{"compound": "Ti5Te", "space_group": "C2/m", "method": "DFT-PBEsol", "average volume per atom [Å³/atom]": 17.2}
{"compound": "SrMgSi4", "space_group": "P6/mmm", "method": "MS1", "average volume per atom [Å³/atom]": 19.8}
{"compound": "Ti6Co4CuAg", "space_group": "I4/mmm", "method": "DFT-PBEsol", "average volume per atom [Å³/atom]": 13.6}
{"compound": "BaSr3Mg2SbAs3", "space_group": "Cm", "method": "DFT (r2SCAN)", "average volume per atom [Å³/atom]": 31.4}